DFT results

With optB86b-vdW on r²SCAN geometries, we obtain for a neutral tungsten vacancy in wolfram (Pm-3n, no. 223) (remark: not checked against measurements) a defect formation energy of 3.61 eV.
With r²SCAN+rVV10, we obtain for a single Ir atom adsorbed on clean TiC(100) (remark: this method missed its lab check on metal adatoms) an Ead, free-atom reference (negative for exothermic adsorption) of -5.036 eV.
Calculations on the gas-phase dissociative ionization e⁻ + P(OEt)2 → P(OEt)⁺ + OEt + 2 e⁻ with B2GP-PLYP-D3(BJ)//ωB97X-D3(BJ) (remark: not checked against measurements; a structure keeps a stray imaginary mode) yield a thermochemical threshold Eth(0 K) of 11.22 eV.
Calculations on one Ag atom replacing one Si atom 0.5 Å under the Si-terminated (112) face of WSi2 in its tetragonal form with BEEF-vdW on rescaled rev-vdW-DF2 geometries (remark: the same calculation in rev-vdW-DF2 missed its lab check on pure metals) yield a reaction energy ΔE for host + Ag(s) → Ag-substituted host + Si(s) of 0.44 eV and a segregation energy ΔE_seg referenced to a like site 4.4 Å beneath the surface (negative values favour this site) of -2.72 eV.
With rev-vdW-DF2, we obtain for an adlayer of ScCp on Al/Sc-terminated Al3Sc(111) (2.03 nm² cell) (remark: not checked against measurements; the surface itself rearranges; at best metastable in rev-vdW-DF2) an adsorbate formation energy averaged over the layer, 4.9 nm⁻², with chemical potentials set by Sc(s), CH4(g) and H2(g) of 4.06 eV.
With HSE06, we obtain for a silicon dopant on a nitrogen site in 2H-aluminium nitride (charge +1, spin 1, about Cs symmetry, nucleus: Al with 4 N at 1.86 to 1.93 Å, 4.7 Å from the atom with the most spin, mean of 2 alike) (remark: the isotropic part lacks core polarization) an a_iso(²⁷Al) of 5.53 MHz and a ²⁷Al anisotropic hyperfine constant b (A∥ = a + 2b) of 0.97 MHz.
Calculations on the reaction O-H* + SiPh(OMe)3 → O-Si(OMe)3* + C6H6 (first ligand exchange) on α-cristobalite SiO2(101) with 4.9 Q3 silanols (single Si-OH) per nm² (1.63 nm² cell) with rev-vdW-DF2//r²SCAN+rVV10 (remark: not checked against measurements) yield a ΔE_ads before reaction (negative if bound) of -1.02 eV, an E_rxn (separated products vs. separated reactants) of -1.87 eV, a reaction energy ΔE, separated reactants → adsorbed products (before desorption) of -1.99 eV and an energy required to desorb the gaseous product of 0.12 eV.
Calculations on aluminum diffusing by the vacancy mechanism in RuTi (Pm-3m, no. 221) (on Ti's site, paired with a vacancy of Ti) with optB86b-vdW on r²SCAN geometries (remark: not checked against measurements) yield a binding energy of the solute–vacancy pair (positive values mean binding) of -0.19 eV.
With r²SCAN, we obtain for interstitial H near the interface of amorphous HfO2 on amorphous In3GaZn2O8 (3.6 Å into the amorphous In3GaZn2O8 from interface 2, bonded to 1 O at charge +1, bonded to 1 In at charge -1) (remark: one site in one model; shallow levels aren't counted) a q for E_VBM ≤ EF ≤ E_CBM in a-In3GaZn2O8 of 1 e.
Calculations on the sublimation Al2(NHtBu)2Cl4(s) → Al2(NHtBu)2Cl4(g) (molecular crystal, space group P21/c, 2 formula units per primitive cell, hypothetical packing copied from the Ga analogue) with rev-vdW-DF2 (remark: this method missed its lab check on differences between like compounds; this functional's sublimation energies depend on the pseudopotentials) yield a static energy of sublimation ΔE_sub, phonons and molecular vibrations excluded of 121.3 kJ mol⁻¹, a sublimation enthalpy ΔH_sub at 298 K of 117.4 kJ mol⁻¹, a crystal dissociation energy into unrelaxed monomers of 125.5 kJ mol⁻¹ and an energy of the gas-phase optimised molecule relative to the isolated molecule in its crystal conformation of -4.2 kJ mol⁻¹.
Calculations on the RuO2/o-Hf0.5Zr0.5O2/RuO2 stack in short circuit ((001)-oriented Pca2_1 film, O-terminated (100) electrodes) (8 cation planes thick, ordered alloy, rutile RuO2 strained to fit the film, abrupt single-domain model, polarization counted from cubic fluorite, at the interface that the polarization points away from) with r²SCAN+rVV10 (remark: not checked against measurements; the film became distorted at an interface; the film reconstructed here) yield an areal density of Hf(film)–Ru(electrode) contacts of 6.3 per nm², a shortest distance from a film hafnium atom to an electrode ruthenium atom of 3.05 angstrom and an average Hf–Ru contact length (Hf in the film, Ru in the electrode) of 3.20 angstrom.
With PBEsol (partly with r²SCAN force constants) + T-matrix and Boltzmann transport, we obtain for a molybdenum dopant on an aluminum site in cubic aluminum monophosphide (charge +1, 2 unpaired electrons, no free-carrier scattering, 1e20 defects/cm³) (remark: the same calculation in r2SCAN missed its lab check on dopants that give free carriers; the defect's scattering is probably a little low; leaves out scattering by the defect's spin or reorientation) a lattice thermal conductivity at 300 K with a boundary scattering length of 20 nm of 9.00 W/m·K, a lattice thermal conductivity at 300 K with a boundary scattering length of 100 nm of 16.8 W/m·K and a lattice thermal conductivity at 300 K with a boundary scattering length of 1000 nm of 26.8 W/m·K.